Computed values

Compound	Space group	System	Method	Formation energy per atom [eV atom⁻¹]
rhombohedral cobalt niobium molybdenum sulfide Co₂NbMoS₆	No. 166	-	r2SCAN+rVV10	-0.88
HgMnS2	Pna21	-	r²SCAN	-0.66
triclinic magnesium tantalum oxide Mg₃TaO₅	No. 1	-	r²SCAN	-2.94
triclinic Rb₃K₄Mg₈Ga₈(NO)F₄₈·H₂O	No. 1	-	r²SCAN	-3.09
orthorhombic nitrogen(IV) oxide (NO₂)	No. 62	-	rev-vdW-DF2	-0.20
monoclinic strontium aluminum tungsten nitride Sr₃AlWN₅	No. 4	-	r²SCAN	-1.21
monoclinic strontium cobalt molybdenum nitride SrCoMoN₃	No. 14	-	r²SCAN	-0.56
triclinic Bi₂Sb₂Se₅Te	No. 2	-	r2SCAN+rVV10	-0.32
monoclinic Cl₄OV₂	No. 3	-	r2SCAN+U+rVV10	-1.68
monoclinic manganese molybdenum oxide Mn₂MoO₆	No. 13	-	r2SCAN+U	-1.97
monoclinic hafnium tungsten oxide HfWO₄	No. 14	-	r²SCAN	-2.91
trigonal FeHgSn₂ intermetallic	No. 164	-	r²SCAN	0.10
tetragonal strontium platinum telluride Sr₃PtTe₄	No. 129	-	r²SCAN	-1.50
rhombohedral GdCo intermetallic	No. 166	-	r²SCAN	-0.08
cubic potassium lithium titanium sulfide KLi₃TiS₄	No. 215	-	HSEsol	-1.49
tetragonal VCoPd intermetallic	No. 107	non-spin-polarized	r²SCAN	-0.04